PBEsol predicts that a neutral missing Te atom (v_Te) (next to 1 Cd and 3 Zn) in Cd2ZnSeTe2 (P3m1) (24-atom cell) has a mean outward shift of the defect site's first shell of neighbours of -0.064 Å and a largest shift of a host atom of 1.002 Å.
PBEsol gives a neutral Ga vacancy (site 3 of 3) in Ga5BAs6 (Pmm2) (24-atom cell) a mean outward shift of the defect site's first shell of neighbours of -0.317 Å and a largest shift of a host atom of 0.326 Å.